Simulation summary

SevenNet-l3i5 (machine-learned potential) run on HgZn3S2Te2 (P3m1) finished: G_Hill = 13.68 GPa, Young's modulus E in the Hill approximation = 37.33 GPa, single-crystal elastic constant C11 = 59.68 GPa, single-crystal elastic constant C12 = 36.80 GPa, single-crystal elastic constant C13 = 34.14 GPa, single-crystal elastic constant C33 = 89.08 GPa
DFT-PBEsol run on K3WO3F3 (R3) finished: G_Hill = 16.06 GPa, Young's modulus E in the Hill approximation = 41.75 GPa, single-crystal elastic constant C11 = 64.60 GPa, single-crystal elastic constant C12 = 31.06 GPa, single-crystal elastic constant C13 = 24.81 GPa
PET-OMAD-S (machine-learned potential) run on HfTi4VN6 (P4/mmm) finished: G_Hill = 153.8 GPa, Young's modulus E in the Hill approximation = 386.4 GPa, single-crystal elastic constant C11 = 464.1 GPa, single-crystal elastic constant C12 = 221.6 GPa, single-crystal elastic constant C13 = 108.8 GPa, single-crystal elastic constant C33 = 570.2 GPa
DFT-PBEsol run on LiFe2IO6 (R3) finished: G_Hill = 23.34 GPa, Young's modulus E in the Hill approximation = 63.91 GPa, single-crystal elastic constant C11 = 153.7 GPa, single-crystal elastic constant C12 = 100.5 GPa, single-crystal elastic constant C13 = 33.56 GPa
MACE-MPA-0+D3(BJ) (machine-learned potential) run on Sc2InGaO6 (P-3m1) finished: G_Hill = 44.20 GPa, Young's modulus E in the Hill approximation = 121.1 GPa, single-crystal elastic constant C11 = 230.3 GPa, single-crystal elastic constant C12 = 188.2 GPa, single-crystal elastic constant C13 = 81.11 GPa, single-crystal elastic constant C33 = 245.6 GPa
DFT-PBEsol run on YLuV2O8 (I-4m2) finished: G_Hill = 52.99 GPa, Young's modulus E in the Hill approximation = 141.4 GPa, single-crystal elastic constant C11 = 256.6 GPa, single-crystal elastic constant C12 = 53.18 GPa, single-crystal elastic constant C13 = 90.03 GPa
PET-OMat-S (machine-learned potential) run on WHfSi2 (P21/m) finished: G_Hill = 86.83 GPa, Young's modulus E in the Hill approximation = 225.0 GPa, Poisson's ratio (Hill) = 0.295, longitudinal wave velocity of the polycrystalline aggregate = 5.183 km/s, transverse sound velocity vt of the polycrystalline aggregate = 2.793 km/s, θD from the mean sound velocity = 371.4 K
PET-OMAD-S (machine-learned potential) run on W3Ru5 (P-6m2) finished: G_Hill = 119.1 GPa, Young's modulus E in the Hill approximation = 318.9 GPa, single-crystal elastic constant C11 = 480.8 GPa, single-crystal elastic constant C12 = 293.3 GPa, single-crystal elastic constant C13 = 208.2 GPa, single-crystal elastic constant C33 = 593.0 GPa
SevenNet-l3i5 (machine-learned potential) run on Cs2AuBr (P4/mmm) finished: G_Hill = 5.20 GPa, Young's modulus E in the Hill approximation = 13.80 GPa, single-crystal elastic constant C11 = 23.48 GPa, single-crystal elastic constant C12 = 8.09 GPa, single-crystal elastic constant C13 = 8.52 GPa, single-crystal elastic constant C33 = 23.39 GPa
GFN1-xTB (tight binding) run on Pb4CdTe5 (I4/m) finished: G_Hill = 32.10 GPa, Young's modulus E in the Hill approximation = 84.24 GPa, single-crystal elastic constant C11 = 158.5 GPa, single-crystal elastic constant C12 = 28.61 GPa, single-crystal elastic constant C13 = 15.79 GPa, single-crystal elastic constant C33 = 243.1 GPa
SevenNet-0 (machine-learned potential) run on Ag3AlGa2Se6 (C2) finished: G_Hill = 13.37 GPa, Young's modulus E in the Hill approximation = 36.62 GPa, Γ-point frequency of the computational cell's topmost phonon branch = 309.9 cm^-1, ΔH_mix relative to AgAlSe2 (P-4m2) and AgGaSe2 (P-4m2) = 1.530 meV atom⁻¹, Poisson's ratio (Hill) = 0.369, longitudinal wave velocity of the polycrystalline aggregate = 3.522 km/s
MACE-MPA-0+D3(BJ) (machine-learned potential) run on YHBrI (P63mc) finished: G_Hill = 15.95 GPa, Young's modulus E in the Hill approximation = 38.07 GPa, single-crystal elastic constant C11 = 87.36 GPa, single-crystal elastic constant C12 = 22.45 GPa, single-crystal elastic constant C13 = -1.88 GPa, single-crystal elastic constant C33 = 22.80 GPa